* amorphous In-Ga-O with In:Ga = 3:1, Ga atom (with a share of the trapped electrons; neighbours O at 1.84, 1.94 and 1.95 Å; nearest metal Ga at 2.56 Å; 1.67 Å from the defect) at an O vacancy (charge 0; the missing O was bonded to 2 In and 2 Ga; nearest metals Ga at 1.5 Å, Ga at 1.7 Å, In at 2.5 Å, In at 2.7 Å and In at 3.6 Å): r2SCAN ΔSCF (remark: not checked against measurements; a learned potential made the glass) core-level Ga 2p binding-energy shift (relative to its element's mean in the defect-free film) -0.47 eV
* 4H-silicon carbide (P6_3mc), Ga_Si-Be_Si complex, 4H polytype, charge -1, on the Si site with 4 C at 1.89 to 1.90 Å, atom: Ga with 4 C at 1.98 to 2.06 Å, part of the defect: HSE06 ΔSCF on r2SCAN geometries (remark: such values missed their lab check, which had only other elements; the ground state's spin is unsure) core-level Ga 2p binding-energy shift (relative to Ga on Si's site at charge -1) 0.26 eV
* amorphous Ga-Zn-O with Ga:Zn = 2:1, Ga atom (with a share of the trapped electrons; neighbours O at 1.89, 1.90 and 1.97 Å; nearest metal Ga at 2.43 Å; 1.75 Å from the defect) at an O vacancy holding one H (charge -1; as H on metal; the missing O was bonded to 3 Ga; nearest metals Ga at 1.2 Å, Ga at 1.8 Å, Ga at 2.8 Å, Ga at 2.9 Å and Zn at 3.5 Å): LAK ΔSCF on r2SCAN geometries (remark: not checked against measurements; a learned potential made the glass; metals trap two of the electrons; without the cell's charged background, about 0.2 eV higher per unit of positive charge) core-level Ga 2p binding-energy shift (relative to its element's mean in the defect-free film) -0.49 eV
* amorphous Ga2O3, Ga atom (neighbours O at 1.82, 1.84 and 1.88 Å; H at 1.58 Å; nearest metal Ga at 3.03 Å; 1.58 Å from the defect) at an O vacancy holding one H (charge +1; as H on metal; the missing O was bonded to 3 Ga; nearest metals Ga at 1.7 Å, Ga at 1.9 Å, Ga at 2.3 Å, Ga at 3.0 Å and Ga at 3.7 Å): r2SCAN ΔSCF (remark: not checked against measurements; a learned potential made the glass; without the cell's charged background, about 0.2 eV higher per unit of positive charge) core-level Ga 2p binding-energy shift (relative to its element's mean in the defect-free film) 0.33 eV
* amorphous In-Ga-Zn oxide (In:Ga:Zn = 1:4:1), Ga atom (with a share of the trapped electrons; neighbours O at 1.86, 1.94 and 2.00 Å; nearest metal Ga at 2.49 Å; 2.25 Å from the defect) at an O vacancy (charge 0; the missing O was bonded to 3 Ga; nearest metals Ga at 2.2 Å, Ga at 2.3 Å, Ga at 2.3 Å, Zn at 2.8 Å and Ga at 3.1 Å): HSE06 ΔSCF on r2SCAN geometries (remark: not checked against measurements; a learned potential made the glass; includes a lasting rearrangement of the glass) core-level Ga 2p binding-energy shift (relative to its element's mean in the defect-free film) -0.40 eV
* amorphous Ga-Zn-O with Ga:Zn = 5:1, Ga atom (neighbours O at 1.80, 1.81, 1.84 and 1.89 Å; nearest metal Ga at 3.13 Å; 2.36 Å from the defect) at interstitial H (charge +1; as a hydroxyl; nearest metals Ga at 2.4 Å, Zn at 2.5 Å, Zn at 2.5 Å, Ga at 2.6 Å and Ga at 2.8 Å): r2SCAN ΔSCF (remark: not checked against measurements; a learned potential made the glass; without the cell's charged background, about 0.2 eV higher per unit of positive charge) core-level Ga 2p binding-energy shift (relative to its element's mean in the defect-free film) -0.16 eV
* amorphous In-Ga-O with In:Ga = 2:1, Ga atom (neighbours O at 1.86, 1.86 and 1.88 Å; H at 1.56 Å; nearest metal Ga at 3.04 Å; 1.56 Å from the defect) at an O vacancy with one H 2.8 Å away (charge -1; as H on metal; the missing O was bonded to 2 In and 2 Ga; the metals nearest to the vacant site are In at 1.8 Å, Ga at 1.9 Å, In at 2.2 Å, Ga at 2.5 Å and Ga at 3.6 Å): LAK ΔSCF on r2SCAN geometries (remark: not checked against measurements; a learned potential made the glass; metals trap two of the electrons, and in HSE06 such forms are almost never as stable as charge +1; includes a lasting rearrangement of the glass; without the cell's charged background, about 0.2 eV higher per unit of positive charge) core-level Ga 2p binding-energy shift (relative to its element's mean in the defect-free film) -0.41 eV
* amorphous In-Ga-Zn oxide (In:Ga:Zn = 2:3:1), Ga atom (neighbours O at 1.88, 1.90 and 1.90 Å; H at 1.53 Å; nearest metal Ga at 3.06 Å; 1.53 Å from the defect) at interstitial H (charge -1; as H on metal; nearest metals Ga at 1.5 Å, Ga at 2.4 Å, Ga at 2.8 Å, Ga at 3.1 Å and Ga at 3.3 Å): LAK ΔSCF on r2SCAN geometries (remark: not checked against measurements; a learned potential made the glass; usually not the lowest form at this charge; includes a lasting rearrangement of the glass; without the cell's charged background, about 0.2 eV higher per unit of positive charge) core-level Ga 2p binding-energy shift (relative to its element's mean in the defect-free film) -0.05 eV
* amorphous mixed oxide of indium, gallium and zinc in the atomic proportions 1:2:1, Ga atom (with a share of the trapped electrons; neighbours O at 1.82, 1.88 and 1.97 Å; nearest metal Ga at 2.44 Å; 1.87 Å from the defect) at an O vacancy (charge 0; the missing O was bonded to 2 Ga and 1 Zn; nearest metals Ga at 1.6 Å, Ga at 1.9 Å, Zn at 2.6 Å, Ga at 3.0 Å and Ga at 3.1 Å): LAK ΔSCF on r2SCAN geometries (remark: not checked against measurements; a learned potential made the glass) core-level Ga 2p binding-energy shift (relative to its element's mean in the defect-free film) -0.27 eV
* a-InGaZnO4 model prepared by cooling at 3 K/ps, Ga atom (with a share of the trapped electrons; neighbours O at 1.84, 1.96 and 1.97 Å; nearest metal Zn at 2.44 Å; 1.64 Å from the defect) at an O vacancy holding one H (charge -1; as H on metal; the missing O was bonded to 2 Ga and 2 Zn; nearest metals Ga at 1.6 Å, Zn at 1.7 Å, Zn at 2.0 Å, Ga at 2.5 Å and Zn at 3.4 Å): r2SCAN ΔSCF (remark: not checked against measurements; a learned potential made the glass; it may ionize in a larger cell; metals trap two of the electrons, and in HSE06 such forms are almost never as stable as charge +1; without the cell's charged background, about 0.2 eV higher per unit of positive charge) core-level Ga 2p binding-energy shift (relative to its element's mean in the defect-free film) -0.75 eV
* pseudomorphic Al0.25Ga0.75N on GaN(0001), Ga atom (bonded to 3 N at 1.90 Å; 2.1 Å from the defect's centre; 0.9 Å into the GaN from the interface at the Ga face (0001) of GaN) at an N vacancy with added H (charge +2; 1.4 Å into the GaN from the interface at the Ga face (0001) of GaN) in a stack: HSE06 ΔSCF (remark: atoms' shifts narrowly missed their lab check; one small model of the interface; the alloy is an ordered stand-in; the passivant doesn't stay bonded at the defect) core-level Ga 2p binding-energy shift (relative to the mean line inside the GaN without the defect) 1.47 eV
* amorphous In-Ga-O with In:Ga = 1:2, Ga atom (neighbours O at 1.83, 1.89, 1.90 and 1.91 Å; H at 1.74 Å; nearest metal In at 2.90 Å; 1.74 Å from the defect) at interstitial H (charge -1; as H on metal; nearest metals Ga at 1.7 Å, In at 1.9 Å, In at 2.4 Å, Ga at 2.9 Å and Ga at 3.4 Å): LAK ΔSCF on r2SCAN geometries (remark: not checked against measurements; a learned potential made the glass; usually not the lowest form at this charge; without the cell's charged background, about 0.2 eV higher per unit of positive charge) core-level Ga 2p binding-energy shift (relative to its element's mean in the defect-free film) -0.44 eV